Compound & Space group & System & Method & Remark & Spin polarization ratio near the Fermi energy [%] \\
\hline
CrP₄Si₄ & P1, #1 & P-site Pb (Pb_P) (site 1 of 4), substituted fraction x = 1/16 & DFT (PBEsol) & doubtful: the average over energy may be far from the value at the Fermi level itself, and can even change the other way & -57.93 \\